{"formula": "calcite-type GaBO₃", "sg": "#167", "case": "neutral Hᵢ defect, 40-atom cell", "xc": "LDA", "calculated maximum bandgap in the neighbourhood of the Fermi energy [eV]": 4.057, "calculated E_LUMO − E_HOMO [eV]": 0.000}
{"formula": "Pb₆S₅Se", "sg": "#164", "case": "Cu_Pb defect (site 3 of 3), 16.7% Cu", "xc": "r²SCAN", "calculated maximum bandgap in the neighbourhood of the Fermi energy [eV]": 0.849, "calculated E_LUMO − E_HOMO [eV]": 0.000}
{"formula": "ZnCdMgO₃", "sg": "#156", "xc": "HSE06@PBE", "calculated maximum bandgap in the neighbourhood of the Fermi energy [eV]": 2.730, "calculated E_LUMO − E_HOMO [eV]": 2.730}
{"formula": "GeSi5N8", "sg": "I-4", "case": "Sb substituting for Si (site 2 of 2), 1 in 10", "xc": "LDA", "calculated maximum bandgap in the neighbourhood of the Fermi energy [eV]": 1.530, "calculated E_LUMO − E_HOMO [eV]": 0.000}
{"formula": "wolframite NbInO₄", "xc": "PBEsol", "calculated maximum bandgap in the neighbourhood of the Fermi energy [eV]": 3.247, "calculated E_LUMO − E_HOMO [eV]": 3.247}
{"formula": "GaInPAs", "sg": "#160", "case": "Ge_P defect, 1 in 7", "xc": "r²SCAN", "calculated maximum bandgap in the neighbourhood of the Fermi energy [eV]": 0.503, "calculated E_LUMO − E_HOMO [eV]": 0.000}
{"formula": "ZnCdAs₄", "sg": "#22", "case": "P_As defect, 1 in 16", "xc": "PBE", "calculated maximum bandgap in the neighbourhood of the Fermi energy [eV]": 0.230, "calculated E_LUMO − E_HOMO [eV]": 0.230}
{"formula": "Zn₅MgS₆", "sg": "#8", "case": "neutral V_S defect (site 4 of 6), 36-atom cell", "xc": "PBE", "calculated maximum bandgap in the neighbourhood of the Fermi energy [eV]": 2.133, "calculated E_LUMO − E_HOMO [eV]": 2.133}